## elemental silver (space group Fm3̄m), pure shear stress on the (111) plane in the [11̄0] direction
DFT (r2SCAN) results
remark: so low a stress is rough, and there may be a later peak
shear force per unit deformed area at 17.5% shear strain: 1.31 GPa

## gaseous OsH4, name: osmium tetrahydride
G0W0@ωB97X-D3(BJ)//ωB97X-D3(BJ) results
remark: not checked against measurements
E_B of occupied level 1 (numbered from the HOMO, degenerate levels grouped): 9.0 eV
E_B of occupied level 2 (numbered from the HOMO, degenerate levels grouped): 12.5 eV
E_B of occupied level 3 (numbered from the HOMO, degenerate levels grouped): 13.5 eV

## SiO2 on the polar faces of 4H-SiC, O atom (bonded to 3 Si at 1.89 to 1.92 Å; 0.3 Å from the defect's centre; 0.9 Å into the 4H-SiC from the interface at the Si face (0001) of 4H-SiC) at a C vacancy (charge +2; 1.3 Å into the 4H-SiC from the interface at the Si face (0001) of 4H-SiC) in a stack
HSE06 ΔSCF results
remark: atoms' shifts narrowly missed their lab check; one small model of the interface; atoms move off their sites; includes this model's interface dipole
ΔE_B(O 1s) referenced to the average line position inside the a-SiO₂ layer without the defect: 1.66 eV

## MoCl₄ adsorbate on Si-terminated Mo₃Si(110) bearing 5.9 I atoms nm⁻², slab cell with a surface area of 1.35 nm²
optB88-vdW//rev-vdW-DF2 results
remark: a rough estimate, and no saddle
penetration energy of the molecule through the preadsorbed layer vs. gas phase: 0.38 eV

## crystalline AlP (F-43m) containing 6.25 Ge_P impurities per hundred P sites (1.5×10²¹ cm⁻³), neutral dopants arranged periodically, fixed undoped r2SCAN cell, without spin-orbit interaction
HSE06 on r²SCAN geometries results
remark: not checked against measurements; its carriers are neither clearly free nor bound; the valence band edge is ill-defined
doping-induced shift of the lowest VBM-derived level: -0.410 eV
spectral weight carried by the lowest component of the split valence band maximum: 33 %
dopant-induced energy shift of the second-lowest-lying state split from the valence-band edge: 0.480 eV
weight of the second-lowest split VBM level in the spectral function: 65 %

## amorphous InGaZnO₄ surface with 6.9 OH groups per nm², band of the Ga-O stretch of O bonded to Ga and Mo (mixed with the Mo-O stretch of O bonded to Ga and Mo; one mode per cell) at the reacting site after the step O-MoO2Cl* + H2O → O-MoO2(OH)* + HCl (earlier: MoO2Cl2 binds at O-H and loses Cl as HCl), 1.2 nm² per periodic cell
rev-vdW-DF2 results
remark: such values missed their lab check in r2SCAN+rVV10; one small patch, and a learned potential made the glass; the product may have lower forms
wave number (harmonic): 494 cm-1

## monoclinic hafnium dioxide (space group P2₁/c), oxygen–hafnium divacancy (V_O–V_Hf), O site, CN = 3 (Hf), d_avg = 2.08 Å, M = 0 μB (q = -2), 1 μB (q = -3), metastable at q = -3
DFT (r2SCAN) results
remark: this method missed its lab check
(-2/-3) charge transition level above the VBM: 4.39 eV
(-2/-3) charge transition level below the CBM: 0.19 eV

## amorphous In-Ga oxide (In:Ga = 1:5), Ga atom (with a share of the trapped electrons; neighbours O at 1.96, 2.01, 2.02 and 2.11 Å; nearest metal Ga at 2.45 Å; 3.15 Å from the defect) at interstitial H (charge -1; as a hydroxyl; nearest metals Ga at 2.3 Å, Ga at 2.8 Å, Ga at 2.8 Å, Ga at 2.8 Å and Ga at 3.2 Å)
DFT (r2SCAN) results
remark: not checked against measurements; a learned potential made the glass; the structure isn't a minimum in HSE06; metals trap two of the electrons, and in HSE06 such forms are almost never as stable as charge +1; without the cell's charged background, about 0.2 eV higher per unit of positive charge; with the core hole its sign may differ
Ga 1s XPS binding energy shift (initial-state approximation) referenced to the mean of all Ga sites in the defect-free film: -0.21 eV
initial-state chemical shift of the Ga 1s XPS binding energy from the same atom's defect-free value: -0.21 eV

## dissociation of adsorbed SiH₄ into adsorbed SiH₃ and H on F-precovered Mo(321) (10.8 F atoms per nm²), slab cell with a surface area of 1.11 nm²
harmonic transition-state theory on optB88-vdW//rev-vdW-DF2 results
remark: the same calculation in rev-vdW-DF2 missed its lab check on clean surfaces' barriers; the layer rearranges into a higher form than its reference, and a lower one may exist; the saddle has no imaginary mode on a rigid slab
log10 of the reverse rate coefficient in s⁻¹ per surface site at 300 °C, for unit coverages of the reacting species: 8.6

## SiH2(NHtBu)2 adsorbed on bare MgO(100), molecular adsorption, coverage 0.71 nm⁻²
r²SCAN+rVV10 results
remark: not checked against measurements
energy of adsorption, negative when adsorption is favorable: -1.74 eV

## second saddle point along the reaction coordinate for Si–O cleavage by OH⁻ in water (SiO₂ modeled as a Si(OSiH₃)F₂-OSiH₃ cluster), 6 further explicit waters, etchant at 1 mol/L, associative path; at this point: Si-O forms
B3LYP-D4/C-PCM results
Si-O bond distance (bond to the leaving group): 1.726 Å
absolute value of the imaginary frequency: 65 cm-1
bond-forming Si–O distance: 2.593 Å
angle between the forming bond and the leaving-group bond: 83 deg

## the aqueous cleavage of the Si-H bond of SiH(CH3)2-H (a cluster model of hydrogen-rich SiC or SiCO) by water, 3 further explicit waters, in pure water, direct path with no adduct
LC-ωPBE-D3(BJ)/SMD//B3LYP-D4 results
remark: this method missed its lab check
Gibbs energy change ΔG for forming the prereaction complex from the separated reactants at 25 °C: 21.3 kJ mol⁻¹
ΔG‡ vs. separated reactants (Si–O formation, Si–H cleavage, 4 H transfers, 25 °C): 147.3 kJ mol⁻¹
product-complex free energy at 25 °C, referenced to the free reactants: -52.9 kJ mol⁻¹

## dissociation of adsorbed TaI₅ into adsorbed TaI₄ and adsorbed I on the Al-terminated (110) surface of Al₃Ta precovered with 5.7 I per nm², slab cell with a surface area of 1.4 nm²
harmonic transition-state theory on optB88-vdW//rev-vdW-DF2 results
remark: the same calculation in rev-vdW-DF2 missed its lab check on clean surfaces' barriers; the layer rearranges into a higher form than its reference, and a lower one may exist; any barrier to entering the layer is left out; no saddle was found on the path; may be too fast, as any rise to the separated fragments isn't counted
log₁₀ of the reaction probability per gas-surface collision at 300 °C, without blocking by the layer: -2.0

## tetragonal (P42/nmc) Hf0.5Zr0.5O2 with Sc on 3.12% of the cation sites and F on 1.56% of the anion sites, stress-free, one quasi-random Zr16Hf15ScO63F cell
DFT (LDA) results
remark: not checked against measurements
calculated bandgap (counting any defect levels): 4.1 eV

## free-standing monolayer h-BN hosting Bi at one B site beside one missing N atom
hybrid DFT (HSE06) results
remark: depends on the cell's size; not checked against measurements
pair binding energy (energy cost of separating the pair) for neutral defects: 3.78 eV

## Li on Ni's site in amorphous Ni50Ta50, mean over sites
RPBE on r²SCAN geometries results
remark: not checked against measurements; a learned potential made the glass; some hops end in hardly any well; only 2 sites gave a value; sites were chosen for an easy hop of the host's atom
migration barrier into a neighboring Ni vacancy: 1.02 eV